{"formula": "monoclinic CuMnO2", "sg": "C2/m", "xc": "r²SCAN+rVV10", "remark": "in its own antiferromagnetic order", "net magnetic moment [μB/atom]": 0.00}
{"formula": "NiWO4", "sg": "P2/c", "xc": "vdW-DF2", "remark": "in its own antiferromagnetic order", "net magnetic moment [μB/atom]": 0.00}